Simulation summary

Al2H8Mg (P-3m1), 2D form, layer count 3; SCAN; electron affinity χ: 2.94 eV
ordered CdS0.5Te0.5 (P3m1), (11-20)-oriented surface, t_film = 6.5 Å; PBE+D3(BJ); electron affinity χ: 3.61 eV
rock-salt BaTe (Fm-3m), (110) surface, 14.8 Å film; DFT-PBEsol; electron affinity χ: 2.71 eV; vs experiment: BaTe (cubic, Fm-3m): electron affinity 1.43 eV (298 K)
CaMg2Bi2 (P-3m1), (0001) surface, 22.8 Å film; HSE06@PBE; electron affinity χ: 2.75 eV
Al2BInP4 (P3m1), (11-20)-oriented surface, t_film = 3.8 Å; PBEsol+D3; electron affinity χ: 3.90 eV
Al2GaInN4 (I-4), (1 0 0)-oriented surface, t_film = 6.8 Å; DFT-PBE; electron affinity χ: 4.53 eV
CaO3Zr (P3m1), (11-20)-oriented surface, t_film = 5.3 Å; DFT-PBEsol; electron affinity χ: 1.61 eV
CsCl-type CsAu (Pm-3m), (110) surface, 9.3 Å film; DFT-PBEsol; electron affinity χ: 2.56 eV; vs experiment: CsAu (Pm-3m): electron affinity 1.5 eV
BiF4Na (R-3m), (11-20)-oriented surface, t_film = 6.0 Å; DFT-PBE; electron affinity χ: 2.45 eV
MoSTe (Cm), 2D form, layer number N = 1; PBE+D3(BJ); electron affinity χ: 3.88 eV
Ta3N5, (001) film, about 10 Å thick, with V for the outermost Ta; DFT-PBE; electron affinity χ: 4.51 eV
Mo3SSe3Te2, neutral Se-site vacancy (site 2 of 3) in a sheet, calculated in a cell of 27 atoms; revPBE (remark: doubtful); electron affinity χ: 4.21 eV
zircon-type O4VY, (1 0 0)-oriented surface, t_film = 10.7 Å; DFT-PBEsol; electron affinity χ: 4.54 eV
ordered AlAs0.5Sb0.5 (R3m), (11-20)-oriented surface, t_film = 6.3 Å; DFT-PBE; electron affinity χ: 4.94 eV
2H-CuInO2 (P63/mmc), (11-20) surface, 8.4 Å film; DFT-PBE; electron affinity χ: 4.40 eV
S8Sn3Zr (P2/m), 2D form, layer number N = 1; DFT (LDA); electron affinity χ: 6.08 eV
zinc-blende InSb (F-43m), (110) surface, 9.2 Å film; DFT-PBEsol; electron affinity χ: 3.88 eV; vs experiment: electron affinity 4.59 eV (single crystal, (110) face, photoelectric threshold minus gap)
stishovite (O2Si) (P42/mnm), (1 1 0)-oriented surface, t_film = 6.0 Å; HSE06@PBE; electron affinity χ: 3.46 eV; vs experiment: O2Si (phase not stated): electron affinity 0.9 eV
hexagonal diamond Si (P63/mmc), (10-10)-oriented surface, film thickness: 16.7 Å, termination: H; DFT (LDA); electron affinity χ: 3.80 eV
AsLiSe2 (C2/m), (1 1 0)-oriented surface, t_film = 10.8 Å; DFT-r2SCAN; electron affinity χ: 4.57 eV
In2O3 (Pbcn), (010) surface, 11.2 Å film; DFT-PBEsol; electron affinity χ: 6.14 eV; vs experiment: In2O3 (Ia-3): electron affinity 4.5 eV
ordered Zr0.5Ti0.5Se2, 2D form; DFT-PBEsol; electron affinity χ: 5.33 eV
HfSe2, sheet, under -0.8% of biaxial strain in its plane; r2SCAN+rVV10; electron affinity χ: 5.00 eV
wurtzite ZnSe (P63mc), (11-20) surface, 7.9 Å film; DFT (LDA); electron affinity χ: 3.65 eV; vs experiment: ZnSe (cubic, F-43m): electron affinity 4.09 eV
HgZnSSe (R3m), (11-20) surface, 6.2 Å film; DFT-PBE; electron affinity χ: 4.42 eV
LiSbSe2 (Cm), (0 1 0)-oriented surface, t_film = 11.4 Å; DFT-PBE; electron affinity χ: 4.31 eV
La4N2S3 (Pnnm), (1 0 0)-oriented surface, t_film = 13.6 Å; DFT-PBE; electron affinity χ: 2.50 eV
Ge5Sn (P3m1), (11-20)-oriented surface, film thickness: 4.2 Å, termination: H; rev-vdW-DF2; electron affinity χ: 3.51 eV
InAlN2 (Pna21), (100) surface, 8.6 Å film; DFT-PBEsol; electron affinity χ: 4.32 eV
InTe (R3m), 2D form, layer count 2; DFT (LDA) (remark: doubtful); electron affinity χ: 4.43 eV
Al4InGaTe3Se3, sheet; DFT-PBEsol; electron affinity χ: 3.72 eV
greenockite (CdS), (10-10)-oriented surface, t_film = 3.6 Å; revPBE+D3(BJ); electron affinity χ: 3.40 eV; vs experiment: CdS (P63mc): electron affinity 4.5 eV (n-type)